amorphous SiO2 with 4.1×10¹⁴ OH/cm², triisobutylaluminium adsorbed, 1.45 nm² cell / ωB97M-V//r²SCAN+rVV10 (remark: not checked against measurements; one patch of a glass that a learned potential made; the slab has a lower form) / non-dissociative adsorption energy (negative if bound): -1.51 eV
bare NiSi(010), in the setting Pnma, whose b is the shortest axis, RuO4 adsorbed, 1.13 nm² cell / r²SCAN+rVV10 (remark: not checked against measurements; the adsorbed molecule has a nearly broken bond; the slab has a lower form) / non-dissociative adsorption energy (negative if bound): -7.80 eV
clean (0001) facet of Ru, butylamine adsorbed, 1.01 nm² cell / r²SCAN+rVV10 / non-dissociative adsorption energy (negative if bound): -1.85 eV
non-crystalline Al2O3 with an areal fluorine density of 7.2 atoms nm⁻², MoO2Cl2 adsorbed on a full inhibitor layer of aniline (bound by aniline → aniline*; 0.9 per nm²), 1.11 nm² cell / ωB97M-V//r²SCAN+rVV10 (remark: not checked against measurements; includes a rearrangement of the surface; one patch of a glass that a learned potential made; the slab has a lower form) / non-dissociative adsorption energy (negative if bound): -0.95 eV
a-Si3N4 with 4.3 NH2/nm² and 4.3 NH/nm², RuO4 adsorbed on a full inhibitor layer of butylamine (bound by BuNH2 → C4H11N*; 1.7 per nm²), less one molecule per cell,, 1.16 nm² cell / optB88-vdW//r²SCAN+rVV10 (remark: not checked against measurements; a better pose may have been missed; one patch of a glass that a learned potential made; the adsorbed precursor is ionized, so this holds only at about one per cell; the slab has a lower form) / non-dissociative adsorption energy (negative if bound): -1.02 eV
(3 NH2 + 1 NH3) per 4 top Al atoms on AlN(0001), ethanol adsorbed, 1.00 nm² cell / rev-vdW-DF2//r²SCAN+rVV10 (remark: not checked against measurements; the polar slab has an unscreened field) / non-dissociative adsorption energy (negative if bound): -0.42 eV
amorphous HfO2 with 6.7 OH per nm², tetrakis(dimethylamido)hafnium adsorbed on a full inhibitor layer of trimethoxy(propyl)silane (bound by Si(nPr)(OMe)3 + H* → SiC5H13O2* + CH4O; 2.5 per nm²), 1.19 nm² cell / optB88-vdW//r²SCAN+rVV10 (remark: not checked against measurements; one patch of a glass that a learned potential made) / non-dissociative adsorption energy (negative if bound): -0.91 eV
TiN(100) (clean surface), tetrakis(dimethylamido)molybdenum adsorbed on a full inhibitor layer of butanethiol (bound by BuSH → C4H9S* + ½ H2; 5.6 per nm²), 1.78 nm² cell / r²SCAN+rVV10 (remark: not checked against measurements; the reference layer relaxed to a lower form) / non-dissociative adsorption energy (negative if bound): -0.59 eV
bare Cu(111), (cyclopentadienyl)tris(dimethylamido)hafnium adsorbed on a full inhibitor layer of benzenethiol (bound by PhSH → C6H5S* + ½ H2; 5.4 per nm²), 1.48 nm² cell / rev-vdW-DF2//r²SCAN+rVV10 (remark: not checked against measurements) / non-dissociative adsorption energy (negative if bound): -0.61 eV
bare W(110), Mo(CO)6 adsorbed on a full inhibitor layer of pyrrole (bound by pyrrole → C4H4N* + ½ H2; 4.7 per nm²), less one molecule per cell,, 1.48 nm² cell / optB88-vdW//r²SCAN+rVV10 (remark: not checked against measurements) / non-dissociative adsorption energy (negative if bound): -1.00 eV
model native oxide of Mo: a-MoO3, 4.1 OH nm⁻², butylphosphonic acid adsorbed, 1.46 nm² cell / optB88-vdW//r²SCAN+rVV10 (remark: not checked against measurements; one patch of a glass that a learned potential made) / non-dissociative adsorption energy (negative if bound): -1.88 eV
bare Mo(110), tricarbonyl(trimethylenemethane)ruthenium adsorbed on a full inhibitor layer of butanethiol (bound by BuSH → C4H9S* + ½ H2; 5.9 per nm²), 1.54 nm² cell / rev-vdW-DF2//r²SCAN+rVV10 (remark: not checked against measurements) / non-dissociative adsorption energy (negative if bound): -0.30 eV
amorphous Ta2O5 with 4.7×10¹⁴ OH/cm², bis(ethylcyclopentadienyl)ruthenium adsorbed on a full inhibitor layer of butylphosphonic acid (bound by BuPO3H2 + OH* → PC4H10O3* + H2O; 4.7 per nm²), 1.27 nm² cell / optB88-vdW//r²SCAN+rVV10 (remark: not checked against measurements; one patch of a glass that a learned potential made; the slab has a lower form) / non-dissociative adsorption energy (negative if bound): -0.95 eV
Cu2O(100) with 5.6 bridging OH per nm² (a model of copper's native oxide), tricarbonyl(trimethylenemethane)ruthenium adsorbed on a full inhibitor layer of butanethiol (bound by BuSH + OH* → C4H9S* + H2O; 5.6 per nm²), less one molecule per cell,, 1.43 nm² cell / optB88-vdW//r²SCAN+rVV10 (remark: not checked against measurements) / non-dissociative adsorption energy (negative if bound): -0.75 eV